Crystal, Space group, Case, experimental value, Functional, Result
PrFe2Si2, I4/mmm, -, -, r2SCAN meta-GGA, mass density 6.12 g/cm3; ΔE vs. competing phases 9 meV/atom; DOS at the Fermi level 0.30 per eV per atom
LaNi2Si2, I4/mmm, -, -, r2SCAN meta-GGA, mass density 6.37 g/cm3; ΔE vs. competing phases -9 meV/atom; atomization energy per atom 5.29 eV per atom; DOS at the Fermi level 0.71 per eV per atom
BeMoO4, P3121, -, -, r2SCAN meta-GGA, mass density 3.27 g/cm3; ΔE vs. competing phases 4 meV/atom; atomization energy per atom 5.83 eV per atom
ReO(PO4), P4/n, nonmagnetic calculation, -, r2SCAN meta-GGA, mass density 6.38 g/cm3; atomization energy per atom 5.50 eV per atom; DOS at the Fermi level 0.73 per eV per atom
cotunnite-type PbBr2, Pnma, -, "density 6.66 g/cm³, cohesive energy 2.4 eV per atom", r2SCAN+rVV10, mass density 6.73 g/cm3; ΔE vs. competing phases -393 meV/atom; atomization energy per atom 3.08 eV per atom
Th3RhIr2Sn3, P3m1, -, -, r2SCAN meta-GGA, mass density 11.16 g/cm3; ΔE vs. competing phases 146 meV/atom; atomization energy per atom 6.06 eV per atom; DOS at the Fermi level 1.84 per eV per atom
Ni3RhAs2, P4mm, -, -, r2SCAN meta-GGA, mass density 9.24 g/cm3; ΔE vs. competing phases 56 meV/atom; atomization energy per atom 4.47 eV per atom; DOS at the Fermi level 0.75 per eV per atom
Na2MgZnH6, R-3, -, -, r2SCAN meta-GGA, mass density 2.28 g/cm3; ΔE vs. competing phases 70 meV/atom; atomization energy per atom 2.11 eV per atom
TlSbO3, P-31c, -, -, r2SCAN+rVV10, mass density 7.21 g/cm3; ΔE vs. competing phases -82 meV/atom; atomization energy per atom 4.17 eV per atom
Y3InO6, Pcca, no spin, -, r2SCAN meta-GGA, mass density 5.47 g/cm3; atomization energy per atom 6.52 eV per atom
C11H9O10, R-3, -, -, r2SCAN meta-GGA, mass density 1.29 g/cm3; ΔE vs. competing phases 104 meV/atom; atomization energy per atom 5.18 eV per atom
Rb2ZnO2, Ibam, -, -, r2SCAN meta-GGA, mass density 4.73 g/cm3; ΔE vs. competing phases 8 meV/atom; atomization energy per atom 3.15 eV per atom
tetragonal sodium thiophosphate, P-421c, -, "Na3PS4 (cubic, I-43m): density 2.2 g/cm³ (approximate value)", r2SCAN meta-GGA, mass density 2.22 g/cm3; ΔE vs. competing phases -46 meV/atom; atomization energy per atom 3.36 eV per atom
ScTaC2, R-3m, -, -, r2SCAN meta-GGA, mass density 8.87 g/cm3; ΔE vs. competing phases -38 meV/atom; atomization energy per atom 7.63 eV per atom; DOS at the Fermi level 0.12 per eV per atom
Mo5As4, I4/m, -, -, r2SCAN meta-GGA, mass density 8.49 g/cm3; atomization energy per atom 4.72 eV per atom; DOS at the Fermi level 0.408 per eV per atom
PaAu2Al, Fm-3m, -, -, r2SCAN meta-GGA, mass density 13.34 g/cm3; ΔE vs. competing phases 115 meV/atom; atomization energy per atom 4.65 eV per atom; DOS at the Fermi level 0.54 per eV per atom
Ca2BeF6, C2/c, -, -, r2SCAN+rVV10, mass density 3.28 g/cm3; ΔE vs. competing phases 18 meV/atom; atomization energy per atom 5.55 eV per atom
Pt3Au2, P-3m1, -, -, r2SCAN meta-GGA, mass density 20.14 g/cm3; atomization energy per atom 4.72 eV per atom; DOS at the Fermi level 0.969 per eV per atom
Hf2Pd, I4/mmm, -, -, DFT (PBE), mass density 13.08 g/cm3; ΔE vs. competing phases -66 meV/atom; atomization energy per atom 6.02 eV per atom; DOS at the Fermi level 0.63 per eV per atom
TbPdSb2, P4/nmm, -, -, r2SCAN meta-GGA, mass density 8.97 g/cm3; ΔE vs. competing phases 68 meV/atom; DOS at the Fermi level 0.55 per eV per atom
Ca4CdO5, C2/m, -, -, r2SCAN meta-GGA, mass density 4.31 g/cm3; ΔE vs. competing phases 0 meV/atom; atomization energy per atom 5.20 eV per atom
TbTaC2, R-3m, -, -, r2SCAN meta-GGA, mass density 11.40 g/cm3; ΔE vs. competing phases -35 meV/atom; DOS at the Fermi level 0.15 per eV per atom
Sr2NiMnO6, P-3m1, -, -, r2SCAN+U, mass density 5.25 g/cm3; ΔE vs. competing phases 33 meV/atom
Th2TlC2Te2, C2/m, -, -, r2SCAN+rVV10, mass density 8.56 g/cm3; ΔE vs. competing phases 41 meV/atom; atomization energy per atom 5.89 eV per atom; DOS at the Fermi level 0.23 per eV per atom